We ran HSE06 hybrid DFT on C2HfNb2 (space group C2/m) and found that its density of states within about 0.4 eV of the Fermi level is 0.246 states/eV per atom.

We ran WC on an In-for-Ga substitution (InGa) (next to 6 Ga, 6 Pd and 1 Pt) in Ga4Pd3Pt (space group R3) (on 1 of 16 sublattice sites) and found that its density of states within about 0.4 eV of the Fermi level is 0.269 states/eV per atom.

When Sr substituting for Ca in Ca2Pd3Bi (space group R-3m) (6.25% Sr) is calculated with MS-B86bl, the density of states within about 0.4 eV of the Fermi level is 0.446 states/eV per atom.

We ran DFT (PBEsol) on a neutral Sn monovacancy (VSn) in Ge3Sn2 (space group I41) (simulation box of 30 atoms) and found that its density of states within about 0.4 eV of the Fermi level is 0.271 states/eV per atom.

We ran HSE06 hybrid DFT on N7Nb4Ta3 (space group I4/mmm) and found that its density of states within about 0.4 eV of the Fermi level is 0.332 states/eV per atom.

When an In-for-Pd substitution (InPd) (site 1 of 3) in Co4Ni3Pd3 (space group P3m1) (8.33% In doping) is calculated with DFT (PBEsol), the density of states within about 0.4 eV of the Fermi level is 1.123 states/eV per atom, the spin polarisation near the Fermi level is -63.27 %, the net spin moment of the cell is 38.96 μB and the largest spin moment on one atom is 1.904 μB.

We ran GAM on Ni5O8 (space group R-3m) and found that its density of states within about 0.4 eV of the Fermi level is 0.591 states/eV per atom, its spin polarisation near the Fermi level is -13.13 % and its largest spin moment on one atom is 1.053 μB.

We ran MS-B86bl on Fe6GaGe (space group Amm2) and found that its density of states within about 0.4 eV of the Fermi level is 0.602 states/eV per atom, its spin polarisation near the Fermi level is -17.78 % and its largest spin moment on one atom is 2.285 μB.

We ran r2SCAN meta-GGA on AsCu4LaP2 (space group P4/nmm) and found that its density of states within about 0.4 eV of the Fermi level is 0.169 states/eV per atom.

We ran r2SCAN meta-GGA on a neutral Au monovacancy (VAu) (site 2 of 2) in Au2InPd (space group I-4m2) (simulation box of 32 atoms) and found that its density of states within about 0.4 eV of the Fermi level is 0.332 states/eV per atom.

When a Nb-for-Ta substitution (NbTa) in PtSe3TaTe (space group Cm) (16.7% Nb doping) is calculated with rVV10, the density of states within about 0.4 eV of the Fermi level is 0.510 states/eV per atom.

When SrMg5Zn2 (space group Immm) is calculated with SCAN+rVV10, the density of states within about 0.4 eV of the Fermi level is 0.449 states/eV per atom.

We ran r2SCAN meta-GGA on a neutral Mn-on-Cr antisite (MnCr) in CoCrMn2 (space group P4/mmm) (simulation box of 32 atoms) (remark: doubtful) and found that its density of states within about 0.4 eV of the Fermi level is 0.336 states/eV per atom, its spin polarisation near the Fermi level is 53.79 %, its net spin moment of the cell is 47.04 μB and its largest spin moment on one atom is 3.799 μB.

When an In-for-Ta substitution (InTa) (3-fold site) in AlC2Ta3 MAX phase (on 1 of 24 sublattice sites) is calculated with r2SCAN meta-GGA, the density of states within about 0.4 eV of the Fermi level is 0.238 states/eV per atom.

When a neutral Ru monovacancy (VRu) (14-fold site) in Al6Cu2IrRu3 (space group P4/mmm) (simulation box of 48 atoms) is calculated with r2SCAN meta-GGA, the density of states within about 0.4 eV of the Fermi level is 0.417 states/eV per atom.

We ran DFT-LDA on Pb substituting for Ti in Ti2C (space group I41/amd) (1 in 16) and found that its density of states within about 0.4 eV of the Fermi level is 0.608 states/eV per atom.

When N5Zr6 (space group C2/m) is calculated with r2SCAN meta-GGA, the density of states within about 0.4 eV of the Fermi level is 0.359 states/eV per atom.

When Ca2MnRh3 (space group R-3m) is calculated with DFT (PBEsol), the density of states within about 0.4 eV of the Fermi level is 0.767 states/eV per atom and the largest spin moment on one atom is 3.194 μB.

We ran r2SCAN meta-GGA on a neutral C interstitial in V6RhCu (space group Pm-3) (32-atom cell) and found that its density of states within about 0.4 eV of the Fermi level is 0.992 states/eV per atom.

When a Lu-for-Yb substitution (LuYb) in Cr2Si2Yb (space group I4/mmm) (on 1 of 5 sublattice sites) is calculated with r2SCAN meta-GGA (remark: doubtful: it relaxed to a cell whose proportions differ from the given one's by over 8%; 4f moments left out), the density of states within about 0.4 eV of the Fermi level is 0.435 states/eV per atom, the spin polarisation near the Fermi level is -3.58 %, the net spin moment of the cell is 31.01 μB and the largest spin moment on one atom is 3.271 μB.

We ran MS-B86bl on AuCuIn2Sn4 (space group P2/m) and found that its density of states within about 0.4 eV of the Fermi level is 0.432 states/eV per atom.

When Ga substituting for Zn in MgSc2Zn (space group P4mm) (1 in 8) is calculated with r2SCAN meta-GGA, the density of states within about 0.4 eV of the Fermi level is 0.871 states/eV per atom.

We ran vdW-DF2 on a neutral N monovacancy (VN) (site 2 of 4) in N3W2 (space group Cm) (simulation box of 30 atoms) and found that its density of states within about 0.4 eV of the Fermi level is 0.206 states/eV per atom.

We ran HISS+SOC on a Ga-for-Ge substitution (GaGe) in Al3Ge2NiY3 (space group P31m) (on 1 of 6 sublattice sites) and found that its density of states within about 0.4 eV of the Fermi level is 0.346 states/eV per atom.

We ran DFT (PBEsol) on Cd substituting for Mg in Mg2ZnGa9 (space group P4/mmm) (1 in 4) and found that its density of states within about 0.4 eV of the Fermi level is 0.361 states/eV per atom.

We ran r2SCAN meta-GGA on a Sr-for-La substitution (SrLa) in Ga2LaSc (space group P4/mmm) (on 1 of 8 sublattice sites) and found that its density of states within about 0.4 eV of the Fermi level is 0.587 states/eV per atom.

We ran r2SCAN meta-GGA on HfK3Nb2O9 (space group P-3m1) and found that its density of states within about 0.4 eV of the Fermi level is 0.385 states/eV per atom.

When Zn substituting for Ni in Na2NiH4 (space group I4/mmm) (1 in 9) is calculated with r2SCAN+rVV10, the density of states within about 0.4 eV of the Fermi level is 0.145 states/eV per atom.

When a neutral Ni-on-Co antisite (next to 4 Co, 2 Ir and 6 Ni) in IrCo6Ni5 (space group Cmmm) (36-atom cell) is calculated with HSE12s (remark: doubtful: the cells may be in different spin or electronic states, so their differences needn't come from the stated change), the density of states within about 0.4 eV of the Fermi level is 0.254 states/eV per atom, the spin polarisation near the Fermi level is -26.30 %, the net spin moment of the cell is 52.91 μB and the largest spin moment on one atom is 2.379 μB.

We ran r2SCAN meta-GGA on a neutral Sc monovacancy (VSc) (15-fold site) in Pd2Sc3Zn7 (space group C2/m) (simulation box of 36 atoms) and found that its density of states within about 0.4 eV of the Fermi level is 0.602 states/eV per atom.

When a neutral In-on-Bi antisite (InBi) (site 2 of 2) in Bi3In12Sn (space group P4/mmm) (simulation box of 32 atoms) is calculated with mBEEF (remark: doubtful), the density of states within about 0.4 eV of the Fermi level is 0.441 states/eV per atom.

We ran r2SCAN-L on Mn4N3 (space group I4/mmm) and found that its density of states within about 0.4 eV of the Fermi level is 0.478 states/eV per atom, its spin polarisation near the Fermi level is 44.96 % and its largest spin moment on one atom is 3.415 μB.